Calculated properties

A pair made of Cl on the C site and vanadium on the Si site in 4H-SiC in P6_3mc (4H polytype, charge +2, spin 1, on the quasi-cubic site of C and the quasi-cubic site of Si, about C3v symmetry, nucleus: C with 3 Si at 1.84 to 1.85 Å and 1 V at 1.98 Å, 1.98 Å from the atom with the most spin, mean of 3 alike) was studied in r2SCAN on HSE06 geometries (remark: in a test radical the isotropic part was over 25% off the all-electron value), where its carbon-13 contact hyperfine coupling equals -8.74 MHz and its ¹³C anisotropic hyperfine parameter b (A∥ = a + 2b) equals 1.84 MHz.
Within DD-PBE0 on HSE06 geometries, a nearest-neighbor Mg_{C}–Si_{C} pair in cubic C in Fd-3m (charge +1, spin 1/2, about Cs symmetry, nucleus: C with 4 C at 1.52 to 1.55 Å, 2.34 Å from the atom with the most spin, mean of 2 alike) (remark: probably depends on the cell's size) is found to have a carbon-13 contact hyperfine coupling of 11.4 MHz, a ¹³C anisotropic hyperfine parameter b (A∥ = a + 2b) of 4.65 MHz and a Voronoi atomic spin population ρ of 0.031 electrons.